Calculated properties

r2SCAN run on AlN (P6₃mc, no. 186), ordered Be-for-Al substitution (1 per 8 Al sites), wurtzite phase, neutral Al₇BeN₈ cell with P3m1 symmetry, sheared on the (10-10) plane in the [-12-10] direction, all other stresses relaxed to zero finished: distance between the Be-N neighbours that the load stretches most (at 0% shear strain) = 1.815 Å, distance between the Be-N neighbours that the load stretches most (at 1.4% shear strain) = 1.819 Å, distance between the Be-N neighbours that the load stretches most (at 3.5% shear strain) = 1.837 Å, distance between the Be-N neighbours that the load stretches most (at 7% shear strain) = 1.865 Å, distance between the Be-N neighbours that the load stretches most (at 10.5% shear strain) = 1.898 Å, distance between the Be-N neighbours that the load stretches most (at 14% shear strain) = 1.945 Å